Mg₁₅Ga [P6̄m2, No. 187]; r2SCAN; elongation of the equilibrium crystal habit: 1; flatness of the Wulff construction: 1.09; fractional area of the dominant set of symmetry-equivalent faces on the Wulff polyhedron: 50 %; weighted surface energy of the Wulff shape: 0.68 J m-2; formation energy E_f of 5 nm NPs: 0.107 eV atom⁻¹; equilibrium morphology sphericity: 0.93
CuGa₃₁Sb₈As₂₄ [R3m, No. 160]; r2SCAN+rVV10; enthalpy of formation: -0.3 eV atom⁻¹
Ba₂SrIn₂O₆ [I4/mmm, No. 139]; r2SCAN; cell volume per atom: 17 Å^3/atom
Y₃InN₂ [P6₃/mmc, No. 194]; LDA; enthalpy of formation: -1.6 eV atom⁻¹
Hg₂CdSe₃ [Cc, No. 9]; r2SCAN; mass density: 7.10 g/cm^3; signed distance to the hull of all other phases (positive above): 8 meV/atom; E_coh per atom: 2.02 eV atom⁻¹
MnP-type NiSi, sulfur interstitial defect; r2SCAN (remark: with the framework broken); S–host binding energy for a single guest atom: -3.21 eV
CuZn₂AlSe₄ [I4̄2m, No. 121]; r2SCAN+rVV10; cell volume per atom: 22 Å^3/atom
In4Sb3As [P-43m], (110) surface; HSE06, as a correction to r2SCAN+rVV10; HSE06 ionisation potential (IP): 4.85 eV; HSE06 electron affinity of the most stable surface: 4.43 eV
monoclinic AlNbO₄, silicon substituting for aluminum; r2SCAN, against HSE06's band edges; donor transition level below the conduction band minimum: 0.68 eV; deepest defect level measured from the nearest band edge: 0.68 eV
Ba₃Fe₂O₆ [P2₁/c, No. 14]; r2SCAN; bulk modulus K: 40 GPa
MgHf₂Al₅ [Pbam, No. 55]; r2SCAN; enthalpy of formation: -0.4 eV atom⁻¹
Nd3Te4 [I-43d]; r2SCAN; enthalpy of formation: -1.7 eV atom⁻¹
Cu₄In [I4/m, No. 87]; r2SCAN; mass density: 9.17 g/cm^3; signed distance to the hull of all other phases (positive above): 40 meV/atom; E_coh per atom: 3.58 eV atom⁻¹; total density of states (TDOS) at E_F: 0.29 per eV per atom
(H₃O)₄HfRuF₁₂ [P1̄, No. 2]; r2SCAN+rVV10; bulk modulus K: 16 GPa
V₃Mn₂Ru [P4/mmm, No. 123]; r2SCAN; mass density: 7.53 g/cm^3; signed distance to the hull of all other phases (positive above): 17 meV/atom; E_coh per atom: 4.72 eV atom⁻¹; total density of states (TDOS) at E_F: 0.63 per eV per atom
Ba₃Ga₂O₆ [C2/c, No. 15], neutral missing oxygen atom, O-rich; r2SCAN; formation energy E_f: 4.0 eV